Calculated properties

At the MACE-MPA-0 (machine-learned potential) level, SnSi3 in P1 shows an enthalpy of formation of 0.28 eV atom⁻¹.
At the PET-OMat-S (machine-learned potential) level, tetragonal W8Nb in I4/mmm, No. 139 shows an enthalpy of formation of -0.03 eV atom⁻¹.
According to MACE-MPA-0 (machine-learned potential), orthorhombic SnSrO2 in Pmmn, No. 59 has an enthalpy of formation of -2.13 eV atom⁻¹.
According to DFT-HSE06, tetragonal ZnIr2Sc3 in P4/mmm, No. 123 (remark: doubtful: it includes the strain energy of another functional's geometry) has an enthalpy of formation of -0.97 eV atom⁻¹.
At the MACE-MPA-0 (machine-learned potential) level, monoclinic Cu6Ni5 in C2/m, No. 12 shows an enthalpy of formation of 0.02 eV atom⁻¹.
According to PET-OMAD-S (machine-learned potential), rhombohedral Ga2In2PSb3 in R-3m, No. 166 has an enthalpy of formation of 0.01 eV atom⁻¹.
At the DFT-HSE06 level, orthorhombic Mg4Ba4AsP3O2 in Amm2, No. 38 shows an enthalpy of formation of -1.52 eV atom⁻¹.
According to DFT-r2SCAN, monoclinic AgSi2Bi3 in Cc, No. 9 has an enthalpy of formation of 0.36 eV atom⁻¹.
According to DFT-HSE06, Co3Ni5 in Cmmm has an enthalpy of formation of -0.13 eV atom⁻¹.
According to DFT-HSE06, BaZnAlSi2 in I-4m2 (remark: doubtful: it includes the strain energy of another functional's geometry) has an enthalpy of formation of -0.27 eV atom⁻¹.
According to DFT-PBEsol, rhombohedral Bi2LiK2Rb2Cs in R-3m, No. 166 has an enthalpy of formation of -0.40 eV atom⁻¹.
According to mBEEF, tetragonal AgMgSr2 in P4/mmm, No. 123 (remark: doubtful: it includes the strain energy of another functional's geometry) has an enthalpy of formation of -0.15 eV atom⁻¹.
According to DFT (LDA), orthorhombic WMoNb2Se8 in Pmm2, No. 25 (remark: doubtful: it includes the strain energy of another functional's geometry) has an enthalpy of formation of -0.76 eV atom⁻¹.
According to DFT-r2SCAN, monoclinic CoIr2Ge4 in C2/m, No. 12 has an enthalpy of formation of -0.20 eV atom⁻¹.
According to r2SCAN+rVV10, a nanosheet of monoclinic Mo3Nb2S7Se3 in Cm, No. 8 (1L) (remark: doubtful: it includes the strain energy of another functional's geometry) has an enthalpy of formation of -0.99 eV atom⁻¹.
At the MACE-MPA-0 (machine-learned potential) level, monoclinic RhCuNb10 in C2/m, No. 12 shows an enthalpy of formation of -0.08 eV atom⁻¹.